At the HSE06 level, a neutral vacant C site in hexagonal TiTa2AlC2 (titanium tantalum aluminum carbide) (space group No. 194) (supercell of 48 atoms) shows a mean density of states in a window of roughly ±0.4 eV centred on E_F of 0.221 states/eV per atom. At the r²SCAN level, a Mg dopant on a Bi site in anti-ThCr2Si2-type BiLa2O2 (doped with 20% magnesium) shows a lattice constant a of 4.115 Å, a c-axis length of 13.93 Å, a ⟨d⟩ from the doped site to its 20 NNs of 3.880 Å and a relative change in volume per atom of -0.358 %. At the SCAN+rVV10 level, trigonal Pb2MgSSe2 (space group No. 156) (remark: doubtful: it includes the strain energy of another functional's geometry) shows an E_form of -0.85 eV/atom. At the BLYP level, the (010) surface of AuAsTe4 (space group C2/m) (8.4 Å film) shows a mean density of states in a window of roughly ±0.2 eV centred on E_F of 0.481 states/eV per atom. According to PET-OMat-S (machine-learned potential), tetragonal Fe4CoPd2Ni intermetallic (space group No. 99) has a bulk modulus of 143 GPa. At the PBEsol level, a Ni dopant on a Cr site in orthorhombic CrSbSe3 (chromium antimony triselenide) (space group No. 62) (on 1 of 8 sublattice sites) shows a substitutional energy of 0.89 eV. At the PBEsol level, a P dopant on a Sn site (next to 3 Ge and 1 Si) in monoclinic Sn2Ge7Si7 (space group No. 6) (on 1 of 4 sublattice sites) shows a substitutional energy of 0.01 eV. At the LDA level, a neutral vacant Mo site in orthorhombic TiMoNi2Al4 intermetallic (space group No. 25) (32-atom supercell, referenced to the pure elements) (remark: doubtful: it includes the strain energy of another functional's geometry) shows an E_f of 1.60 eV. According to r²SCAN, monoclinic Ga2Se3 (digallium triselenide) (space group No. 12) (remark: doubtful) has a m_e* of 0.18 m_0. According to PBEsol, Zr substituting for Al in chalcopyrite CuAlS2 (space group I-42d) (1 in 10) has a total magnetic moment per cell of 1 Bohr magnetons and a highest spin moment of any atom of 0.477 Bohr magnetons. At the r²SCAN level, a (100) slab of tetragonal CsAgCdTe2 (cesium silver cadmium telluride) (space group No. 119) (9.1 Å thick film) shows a calculated E_g (direct) of 1.536 eV. According to PBEsol, a C dopant on a N site in hexagonal GaZr4PN2 (space group No. 187) (on 1 of 8 sublattice sites) has a substitutional energy of 1.59 eV.